When cadmium(II) chloride (P-4m2) is calculated with r²SCAN+rVV10, the E_form is -1.3 eV/atom. Measurements on CdCl2 (R-3m) find a formation enthalpy of -391.5 kJ/mol (298 K).

When the neutral Ni self-interstitial in CoNi3Si8 (Pmmm) (simulation box of 24 atoms) is calculated with r²SCAN, the near-Fermi-level density of states (DOS, window half-width ≈ 0.4 eV) is 0.188 states/eV per atom.

When the (11-20) facet of silicon carbide (R-3m) (7.7 Å thick layer) is calculated with r²SCAN, the surface energy per unit area is 2.8 J/m². Experiment gives SiC (phase not stated) a mean surface energy of 2.8 J/m² (ceramic).

When a two-dimensional (2D) nanosheet of InGaSe2 (R3m) (3-layer-thick film) is calculated with HSE06@PBE (remark: doubtful), the valence band maximum below the vacuum level is 5.5 eV.

When wurtzite AlAs (P63mc) is calculated with PBE0@PBE, the calculated band gap is 3.1 eV. Measurements on AlAs (phase not stated) find a band gap of 2.2 eV (at 0 or 4 K).

We ran GGA-PBE on the (101) facet of Ta2Co (I4/mcm) (7.7 Å thick layer) and found that its E_vac − E_F is 4.3 eV.

When Mg substituting for In (next to 1 In and 3 S) in In2Ga2STe3 (P3m1) (12.5% Mg) is calculated with PBEsol+D3 (remark: doubtful), the total spin moment per cell is 0.000 μB and the highest spin magnetic moment among all atomic sites is 0.000 μB.

We ran PET-OMAD-S (machine-learned potential) on the (100) facet of molybdenum diarsenide (C2/m) (11.8 Å thick layer) and found that its surface energy per unit area is 1.3 J/m².

When a neutral S vacancy in rock-salt BaS (Fm-3m) (32-atom cell) is calculated with r²SCAN (remark: doubtful: the moment doesn't fit the electron count, so bands are partly filled on this k-mesh), the total spin moment per cell is 0.756 μB and the highest spin magnetic moment among all atomic sites is 0.011 μB.

When the (100) facet of WRuO4 (Cmmm) (10.2 Å thick layer) is calculated with PW91, the E_vac − E_F is 5.7 eV.

When TiMoFe2 (P4/mmm) is calculated with GGA-PBE, the lattice constant a is 2.956 Å, the lattice parameter c is 6.091 Å, the volumetric mass density is 7.974 g/cc, the ⟨d_NN⟩ is 2.580 Å and the min. internuclear distance is 2.575 Å.

We ran SevenNet-0 (machine-learned potential) on LaAlSe3 (R3c) and found that its frequency of the highest optical mode at Γ in the computed cell is 419.1 cm⁻¹.